Simulation summary

According to r²SCAN on r²SCAN+rVV10 geometries, a C atom (in C5H5Ru; bonded to H, 2 C and Ru; one of 5 alike) of the adsorbed product of the step RuCp2 → Ru(C5H5)* + C5H5* on clean Mo(110) surface (adsorption density 0.89 nm⁻²) (remark: the product may have lower forms) has a ground-state QTAIM charge of C of -0.14 e, a q_Bader(C) with the core hole (hole charge included) of -1.25 e, a number of electrons gained by the adsorbate on core-hole formation from Bader analysis, which overestimates the charge transfer of 0.83 and a full span of initial-state C 1s XPS shifts within the set of like atoms (highest − lowest) of 0.07 eV.
At the transition-state theory on optB88-vdW//r²SCAN+rVV10 level, the reaction O-H* + Hf(NMe2)4 → O-Hf(NMe2)3* + HNMe2 (Hf(NMe2)4 = tetrakis(dimethylamido)hafnium) at a full inhibitor layer of butylphosphonic acid (bound by BuPO3H2 + OH* → PC4H10O3* + H2O; 3.4 per nm²) on amorphous SiO2 with 4.1 OH per 100 Å² of surface (cell footprint 1.45 nm², gas pressure set to 10 Pa) (remark: not checked against measurements; from a constrained structure, not a true saddle; one patch of a glass that a learned potential made; the slab has a lower form; with estimated vibrations) shows a base-10 logarithm of the unimolecular rate constant from the adsorbed state in s⁻¹ at 250 °C of -35.2.